DFT results

compound, symmetry, system, method, remark, result
gas-phase reaction Ru(Me-amd)2(CO)2 + NH3 → Ru(NH2)(Me-amd)(CO)2 + HMe-amd, -, "Me-amd: N,N'-dimethylacetamidinato", PBE0-D3(BJ), -, magnitude of the imaginary frequency at the transition state 860 cm⁻¹; N-H distance of the breaking bond at the TS 1.313 Å; Ru-N distance of the breaking bond at the TS 3.230 Å; d(N-H) of the forming bond in the transition state 1.232 Å; d(Ru-N) of the forming bond in the transition state 2.118 Å
second intermediate in the aqueous cleavage of the Si-N bond of Si(OSiH3)(NH2)2-NHSiH3 (a cluster model of silicon oxynitride) by water (helped by H3PO4), -, "3 further explicit waters, etchant at 1 mol/L, associative path; at this point: adduct", ωB97M-V/SMD//B3LYP-D4, -, Wiberg bond index of the Si–N bond to the leaving group 0.81; intrinsic atomic orbital (IAO) charge on the Si center 1.80 e; q_IAO(leaving N) -1.17 e
amorphous Ga-Zn oxide (Ga:Zn = 5:1), -, "Ga atom (with a share of the trapped electrons; neighbours O at 1.89, 1.98 and 2.05 Å; nearest metal Ga at 2.48 Å; 1.66 Å from the defect) at an O vacancy holding one H (charge -1; as H on metal; the missing O was bonded to 3 Ga; nearest metals Ga at 1.5 Å, Ga at 1.7 Å, Ga at 2.1 Å, Ga at 3.2 Å and Ga at 3.4 Å)", r2SCAN, "not checked against measurements; a learned potential made the glass; metals trap two of the electrons, and in HSE06 such forms are almost never as stable as charge +1; without the cell's charged background, about 0.2 eV higher per unit of positive charge; with the core hole its sign may differ", "Ga 1s binding energy shift in the initial-state approximation, relative to the Ga mean in the pristine film -0.20 eV; Ga 1s binding energy shift in the initial-state approximation, relative to the same atom without the defect -0.18 eV"
clean Ru(0001), -, "Hf(NO3)4 adsorbed on a full inhibitor layer of bis(dimethylamino)dimethylsilane (bound by SiMe2(NMe2)2 → SiC6H17N2* + ½ H2; 1.9 per nm²), surface cell area 1.57 nm²", rev-vdW-DF2//r2SCAN+rVV10, "not checked against measurements; the inhibitors move aside, over an unknown barrier", molecular adsorption energy (negative if bound) -2.25 eV
Cl_Ni at the (111) twin boundary of MnP-type NiSi, -, "replacing the most tightly squeezed nickel atom, one solute atom for every 1.14 nm²", r2SCAN, not checked against measurements, impurity segregation energy with respect to a substitutional lattice site in bulk NiSi (negative if bound) -0.46 eV
gas-phase ion-pair formation e⁻ + Se(SiMe3)2 → Se(SiMe3)⁻ + SiMe3⁺ + e⁻, -, -, ωB97M-V//ωB97X-D3(BJ), not checked against measurements, thermodynamic energy threshold E_thr at 0 K 7.25 eV
indium monophosphide, -, "In-site Si (Si_In), q = +1", r2SCAN, -, isotropic on-site force constant of Si 12.1 eV/Å²
the gas-phase ion-pair formation e⁻ + GeBrI → GeBr⁺ + I⁻ + e⁻, -, -, B2GP-PLYP-D3(BJ)//ωB97X-D3(BJ), not checked against measurements, thermodynamic energy threshold E_thr at 0 K 7.11 eV
(0001)-oriented α-Al2O3 with its surface hydroxylated to 15.3 bridging OH per nm², -, "surface O atom (bonded to Al, and to Mo of the adsorbate; 0.6 Å above the adsorbate-free surface's top heavy atom) beside the adsorbed product of the step O-H* + MoCl5 → O-MoCl4* + HCl, at a coverage of 0.73/nm²", r2SCAN+rVV10, the product may have lower forms, O-Al bond distance 2.10 Å; O(surface)-Mo(adsorbate) bond distance 1.71 Å
"near-interface Ge dangling bond (back bonds: 2 Ge, 1 O) in HfO2 on Ge(001)", -, "0.3 Å into the Ge from interface 2, the lower (001) face of Ge against HfO2, Fermi level at the VBM of Ge, against H2 molecules", r2SCAN, one site in one model; not checked against measurements, "E_f from the H-passivated site, q = +1 1.14 eV; E_f from the H-passivated site, q = 0 0.71 eV; E_f from the H-passivated site, q = -1 0.56 eV"
aqueous [Fe(CH3O3S)(H2O)5]²⁺, -, "octahedral, sextet, ligand bound by 1 sulfuryl O; ligand, in any protonation state: methanesulfonate", ωB97M-V/SMD//B3LYP-D4 with no outer waters, -, IAO charge on Fe 1.99 e; intrinsic atomic orbital charge on the methanesulfonate ligand -0.67 e; IAO group charge averaged over the water ligands 0.14 e; maximum hydrogen IAO charge 0.455 e; Nα − Nβ on Fe 4.38
InGaZnO4 (amorphous), -, "Zn atom (with a share of the trapped electrons; neighbours O at 1.97, 1.98 and 2.09 Å; nearest metal In at 2.58 Å; 1.84 Å from the defect) at an O vacancy (charge 0; the missing O was bonded to 2 In and 2 Zn; nearest metals In at 1.7 Å, Zn at 1.8 Å, In at 2.4 Å, Ga at 3.0 Å and Zn at 3.5 Å)", LAK ΔSCF on r2SCAN geometries, not checked against measurements; a learned potential made the glass; includes a lasting rearrangement of the glass, Zn 2p core-level binding energy shift relative to the Zn average in the defect-free film -0.46 eV
gaseous Zn(EtCp)2⁺, -, "doublet, cation of: bis(ethylcyclopentadienyl)zinc", ωB97X-D3(BJ), -, Zn Hirshfeld charge 0.51 e; least positive Hirshfeld charge on one ethylcyclopentadienyl ligand -0.01 e; most positive Hirshfeld charge on one ethylcyclopentadienyl ligand 0.49 e; Hirshfeld spin population on the Zn atom 0.01; lowest Hirshfeld spin population on one ethylcyclopentadienyl ligand 0.03; highest Hirshfeld spin population on one ethylcyclopentadienyl ligand 0.97
fluorite-type cobalt disilicide, #225, "diffusion of Co-site Zr via Co vacancies, path: the lowest for long-range travel", PBEsol, a rival form or path lies close; not checked against measurements, "minimum eigenvalue of ΔPij = Pij(saddle) − ⟨Pij(ground state)⟩, averaged over orientations, P being the elastic dipole tensor (positive for expansion) -5.1 eV; intermediate principal component of the activation elastic dipole, saddle point minus orientation-averaged ground state (positive if it expands the crystal) 4.1 eV; ΔP_max, largest principal elastic dipole of the transition state after subtracting the orientation-averaged ground-state dipole (positive for dilatation of the crystal) 7.4 eV"
"aqueous conversion of [In(C6H4O2)2(H2O)2]⁻ (octahedral, singlet, ligand bound by 4 phenolic O) to [In(C6H4O2)(C6H5O2)(OH)(H2O)2]⁻ (octahedral, singlet, ligand bound by 3 phenolic O, protonated at phenolic O)", -, "balanced by liquid water; ligand, in any protonation state: catecholate", ωB97M-V/SMD//B3LYP-D4 with 12 explicit outer waters and a learned potential's vibrations, not checked against measurements; unsure by about 10 kJ/mol, Gibbs energy change under standard-state conditions at 25 °C 25.0 kJ mol⁻¹
polar orthorhombic (Pca21) HfO2 with Mg on 3.12% of the cation sites and compensating vacancies on 1.56% of the O sites, -, "(001) film at -1% biaxial strain, one quasi-random Hf31MgO63 cell, single domain, axis 1 the long one and 3 along the polarization as counted from fluorite", r2SCAN+rVV10, not checked against measurements, stiffness tensor element c11 431 GPa; stiffness tensor element c22 411 GPa; stiffness tensor element c33 421 GPa; stiffness tensor element c23 143 GPa; stiffness tensor element c13 132 GPa; stiffness tensor element c12 178 GPa